hexagonal CsBrClF in P63mc by SevenNet-l3i5+D3(BJ) (machine-learned potential) -> average volume per atom 37 Å³/atom
monoclinic GaGe3C3N in Pm by PBEsol -> average volume per atom 12 Å³/atom
tetragonal Ni5AlSe2 in I4/mmm by r²SCAN+rVV10 -> average volume per atom 14 Å³/atom
monoclinic Ba4AgAuO4F2 in C2/m by PBEsol -> average volume per atom 22 Å³/atom
Fe3Co2Ni in P3m1 by PBEsol (remark: not the ground state) -> average volume per atom 10 Å³/atom
FeCo3 in Pm-3m by PBEsol -> average volume per atom 11 Å³/atom
NiAuSn4 in P4/mmm by vdW-DF3-opt1 -> average volume per atom 23 Å³/atom
tetragonal ordered ZrPdCuGa0.5Al0.5 in P-4m2 by SevenNet-l3i5 (machine-learned potential) (remark: doubtful: it relaxed to a cell whose proportions differ from the given one's by over 8%) -> average volume per atom 16 Å³/atom
rhombohedral YNi2In in R-3m by PBEsol -> average volume per atom 17 Å³/atom
orthorhombic Fe6Co5NiPt2 in Amm2 by r2SCAN -> average volume per atom 12 Å³/atom
TiPt5Au3 in Imm2 by r2SCAN -> average volume per atom 16 Å³/atom
trigonal Rb2MgCrH6 in P-3m1 by PBEsol -> average volume per atom 16 Å³/atom